| Compound | Space group | Case | experiment | Functional | Result |
|---|---|---|---|---|---|
| inverse Heusler Fe2CoSi | F-43m, no. 216 | - | - | r2SCAN meta-GGA | ρ_calc 7.67 g/cc; decomposition energy ΔEd (compound minus competing phases) 13 meV per atom; cohesive energy Ec 4.99 eV per atom; N(EF) 0.55 per eV per atom |
| KSr2PbCuO4 | P-1 | - | - | r2SCAN meta-GGA | ρ_calc 5.57 g/cc; decomposition energy ΔEd (compound minus competing phases) 92 meV per atom; cohesive energy Ec 4.40 eV per atom |
| Ba3Si | Cmcm, no. 63 | spin polarisation off | - | r2SCAN+rVV10 | ρ_calc 3.96 g/cc; cohesive energy Ec 3.15 eV per atom; N(EF) 0.812 per eV per atom |
| TiVMoN3 | R3, no. 146 | - | - | r2SCAN meta-GGA | ρ_calc 7.01 g/cc; decomposition energy ΔEd (compound minus competing phases) 11 meV per atom; cohesive energy Ec 6.16 eV per atom; N(EF) 0.06 per eV per atom |
| MgNiMnO4 | Imma, no. 74 | - | - | r2SCAN+U | ρ_calc 4.67 g/cc |
| Sn4Se3S5 | P3m1, no. 156 | - | - | r2SCAN+rVV10 | ρ_calc 4.97 g/cc; decomposition energy ΔEd (compound minus competing phases) 10 meV per atom; cohesive energy Ec 3.59 eV per atom |
| Li2Pd2Be | R-3m, no. 166 | - | - | r2SCAN meta-GGA | ρ_calc 6.36 g/cc; decomposition energy ΔEd (compound minus competing phases) 75 meV per atom; cohesive energy Ec 3.41 eV per atom; N(EF) 0.29 per eV per atom |
| W3C2 | P63/mmc, no. 194 | - | - | r2SCAN meta-GGA | ρ_calc 16.37 g/cc; decomposition energy ΔEd (compound minus competing phases) 114 meV per atom; cohesive energy Ec 7.85 eV per atom; N(EF) 0.28 per eV per atom |
| farringtonite Mg3(PO4)2 | - | - | density 2.76 g/cm³ (farringtonite, calculated from X-ray cell) | r2SCAN meta-GGA | ρ_calc 2.76 g/cc; decomposition energy ΔEd (compound minus competing phases) -52 meV per atom; cohesive energy Ec 5.52 eV per atom |
| Mo9O23F8 | Cm | - | - | r2SCAN+U+rVV10 | ρ_calc 4.30 g/cc; decomposition energy ΔEd (compound minus competing phases) 7 meV per atom |
| Ag2HgSiSe3S | Cm, no. 8 | - | - | r2SCAN+rVV10 | ρ_calc 6.11 g/cc; decomposition energy ΔEd (compound minus competing phases) 42 meV per atom; cohesive energy Ec 3.20 eV per atom |
| NaTi5O4 | P63/mmc, no. 194 | - | - | r2SCAN+rVV10 | ρ_calc 4.77 g/cc; cohesive energy Ec 6.01 eV per atom; N(EF) 0.179 per eV per atom |
| Cs2SrCaI6 | P21/c | - | - | r2SCAN meta-GGA | ρ_calc 3.97 g/cc; decomposition energy ΔEd (compound minus competing phases) 8 meV per atom; cohesive energy Ec 3.15 eV per atom |
| La23MoO24(O2)12 | Pm, no. 6 | - | - | r2SCAN meta-GGA | ρ_calc 6.09 g/cc; cohesive energy Ec 6.27 eV per atom |
| MgIn4As4Te | P-3m1, no. 164 | - | - | r2SCAN+rVV10 | ρ_calc 5.21 g/cc; decomposition energy ΔEd (compound minus competing phases) 131 meV per atom; cohesive energy Ec 3.08 eV per atom; N(EF) 0.27 per eV per atom |
| CdBe4Te5 | Imm2, no. 44 | - | - | r2SCAN+rVV10 | ρ_calc 5.34 g/cc; decomposition energy ΔEd (compound minus competing phases) 31 meV per atom; cohesive energy Ec 3.38 eV per atom |